B2 Cd1 Hf1 O6 in R-3, (0001) in-plane biaxial strain of +0.8% | MACE-MPA-0 (machine-learned potential) | strain-induced change in total energy: 1.230 meV atom⁻¹ | mean in-plane stress σ_∥ (positive = tensile): 2.190 GPa